At the DFT-HSE06 level, an added F atom at a regular Si-Si bond near the Si$_4$O$_5$N$_2$/Si(001) interface (z = 0.1 Å into amorphous Si$_4$O$_5$N$_2$, with z = 0 at interface 2) (remark: one site in one model; a lower state of another sort isn't counted; the defect moves or rebonds away from this site; includes a wider rearrangement of the stack; its depth differs with its charge; not checked against measurements) shows a binding energy E$_B$ in the n-type limit (E$_F$ at the Si CBM, reference: F interstitial 5.3 Å into the Si, positive means bound) of 1.40 eV.